At the PET-MAD-S 1.6 (machine-learned potential) level, rhombohedral Be4HgS5 (R3m) shows an E_form of -0.96 eV atom⁻¹.
At the r²SCAN level, InGa5ScSb7 (R3m) shows an E_form of -0.26 eV atom⁻¹.
At the PBEsol level, orthorhombic ZnGa3Y4 (Imm2) shows an E_form of -0.30 eV atom⁻¹.
According to MACE-MPA-0 (machine-learned potential), CdZn4Se4Te (Cm) has an E_form of -0.65 eV atom⁻¹.
According to HSE06, BaAgAl2 (R-3m) (remark: doubtful: it includes the strain energy of another functional's geometry) has an E_form of -0.22 eV atom⁻¹.
At the HSE06 level, monoclinic SrCa5Te6 (C2/m) shows an E_form of -1.85 eV atom⁻¹.
At the PBEsol level, orthorhombic La2IrNi2 (Immm) shows an E_form of -0.45 eV atom⁻¹.
At the SevenNet-l3i5 (machine-learned potential) level, ZrSnO4 (C2/c) shows an E_form of -2.43 eV atom⁻¹.
According to PBEsol, monoclinic Cd6Se4TeS (Cm) has an E_form of -0.52 eV atom⁻¹.
According to PBEsol, tetragonal Ti2Co (I4/mmm) has an E_form of -0.31 eV atom⁻¹.
According to HSE06, tetragonal Fe5MoGe2 (P-4m2) has an E_form of 0.00 eV atom⁻¹.
According to LDA, Ti5WAu2 (P-4m2) has an E_form of -0.36 eV atom⁻¹.
At the r²SCAN level, orthorhombic BaSr2S3 (Immm) shows an E_form of -2.24 eV atom⁻¹.
At the LDA level, SrIrZnGa (R3m) (remark: doubtful: it includes the strain energy of another functional's geometry) shows an E_form of -0.37 eV atom⁻¹.
According to PBEsol, tetragonal ZnLi3 (I4/mmm) has an E_form of -0.08 eV atom⁻¹.
At the LDA level, triclinic Sn3STe3Se2 (P1) shows an E_form of -0.25 eV atom⁻¹.